| Compound | Symmetry | System | Functional | Remark | Result |
|---|---|---|---|---|---|
| MnAt2 | C2/m | - | BEEF-vdW | - | largest spin moment on one atom 4.379 μB |
| Li2InGaSe4 | I-4, No. 82 | lead on the gallium site, 1-in-5 replacement | r²SCAN+rVV10 | - | net spin moment of the cell 1 μB; largest spin moment on one atom 0.143 μB |
| RuCoNiAl | - | (100) film, about 7 Å thick, with Pt for the outermost Al | HSE12s | doubtful | work function 4.48 eV |
| Ta2Mo3 | P4/mmm | (101) surface, 12.5 Å film | hybrid DFT (HSE06) | doubtful: it includes the strain energy of another functional's geometry | surface energy 3.59 J/m² |
| Sn5Ge5Si2 | Pm, No. 6 | aluminum on the germanium site (next to 2 Ge and 2 Sn), 1-in-10 replacement | hybrid DFT (HSE06) | - | density of states within about 0.4 eV of the Fermi level 0.144 states/eV per atom |
| (100)-oriented Si2CGe surface | Fmm2, No. 42 | t_film = 3.5 Å | DFT (r2SCAN) | - | ionization energy 4.79 eV |
| (11-20)-oriented AlB2-type ScZn2 surface | - | t_film = 10.7 Å | DFT (LDA) | - | density of states within about 0.2 eV of the Fermi level 1.066 states/eV per atom |
| Hf2PdSi2 | C2/m, No. 12 | arsenic on the silicon site (next to 5 Hf, 3 Pd and 1 Si), 1-in-12 replacement | DFT (PBEsol) | - | density of states within about 0.4 eV of the Fermi level 0.426 states/eV per atom |
| Ga5AlN4P2 | P3, No. 143 | neutral nitrogen-site vacancy (next to 1 Al and 3 Ga), 36-atom supercell, referenced to the pure elements | MACE-MPA-0 (machine-learned potential) | - | formation energy 2.51 eV |
| WAlO4 | C2/m | B substituting for O (site 2 of 3), 1 in 24 | DFT (PBEsol) | doubtful | calculated widest gap near the Fermi level 0.255 eV |
| Zn5SSe3Te | R3m, No. 160 | - | DFT (r2SCAN) | - | volume 23.2 Å³ per atom |
| Zr2PtSi2Ge | - | (100)-oriented slab, thickness t ≈ 8 Å (ordered-cell indices) | HSE12 | - | calculated band gap 0.00 eV |
| Y4As3Sb | Cmmm, No. 65 | - | MS-B86bl | doubtful: it includes the strain energy of another functional's geometry | formation energy -1.50 eV per atom |
| (001)-oriented ZrWGe surface | Pnma, No. 62 | t_film = 12.4 Å | r²SCAN+SOC | doubtful: it includes the strain energy of another functional's geometry | surface energy 2.34 J/m² |
| MgVO3 | Cmcm, No. 63 | - | DFT (PBEsol) | - | elastic Debye temperature 478.4 K |
| Cu2AlBS4 | I-4 | (100) surface, 12.7 Å film | DFT (r2SCAN) | doubtful: the cells may differ in a second way, such as a distortion that only some of them made, so their differences needn't come from the stated change | electron affinity 4.80 eV |
| PdPtSn2S8 | P-1, No. 2 | - | rev-vdW-DF2 | - | formation energy -0.48 eV per atom |
| (110)-oriented gallium orthoniobate surface | I4_1md, No. 109 | t_film = 9.3 Å | vdW-DF3-opt2 | - | ionization energy 8.09 eV |
| Ca8PN4 | F-43m, No. 216 | - | DFT (LDA) | doubtful: the average over energy may be far from the value at the Fermi level itself, and can even change the other way | density of states within about 0.4 eV of the Fermi level 0.196 states/eV per atom |
| (110)-oriented Ga2SiS surface | I-42d, No. 122 | t_film = 9.8 Å | DFT (r2SCAN) | - | ionization energy 5.36 eV |
| Mg4SeTe3 | R3m, No. 160 | bismuth on the selenium site, 1-in-4 replacement | DFT (r2SCAN) | - | substitution energy 3.37 eV |
| (100)-oriented Zr4TaC4 surface | I4/m, No. 87 | t_film = 3.6 Å | hybrid DFT (HSE06) | - | density of states within about 0.2 eV of the Fermi level 0.576 states/eV per atom |
| (11-20)-oriented Ge5S2Se2Te surface | R3m, No. 160 | t_film = 3.9 Å | DFT (LDA) | - | electron affinity 4.00 eV |
| Ba5Bi3 | P6_3/mcm, No. 193 | lead on the bismuth site, 1-in-12 replacement | SOGGA11 | - | density of states within about 0.4 eV of the Fermi level 0.462 states/eV per atom |
| Ni3AuSn6 | R-3m, No. 166 | - | DFT (PBEsol) | - | elastic constant C33 165.7 GPa; elastic constant C44 45.83 GPa; Poisson's ratio (Hill average) 0.319; longitudinal speed of sound in a polycrystal 4.108 km/s; transverse speed of sound in a polycrystal 2.118 km/s; elastic Debye temperature 262.1 K |
| Ga2S2Te | I4_1md, No. 109 | iron on the gallium site, 1-in-16 replacement | DFT (LDA) | doubtful: it includes the strain energy of another functional's geometry | substitution energy 1.81 eV |
| La2Sc2BiSb | I4mm | (100) surface, 9.0 Å film | vdW-DF3-opt2 | - | work function 3.50 eV |
| HgIn2S4 | I41/amd | neutral S interstitial, 28-atom cell, from the pure elements | r²SCAN-L | doubtful: it includes the strain energy of another functional's geometry | formation energy 1.50 eV |
| BaSb2B2O7 | R32, No. 155 | - | DFT (r2SCAN) | - | calculated widest gap near the Fermi level 2.953 eV; calculated gap between filled and empty levels 2.953 eV |
| (11-20)-oriented Na3LaCl6 surface | R-3, No. 148 | t_film = 10.5 Å | DFT (r2SCAN) | - | surface energy 0.32 J/m² |
| tetragonal Pt3Al | P4/mbm, No. 127 | sodium on the aluminum site, 1-in-8 replacement | BLYP | doubtful: it includes the strain energy of another functional's geometry | substitution energy 2.95 eV |
| Ca2Pt6Si3 | P31m, No. 157 | neutral silicon on the platinum site (10-fold site), 33-atom supercell, referenced to the pure elements | hybrid DFT (HSE06) | doubtful: it includes the strain energy of another functional's geometry | formation energy 0.74 eV |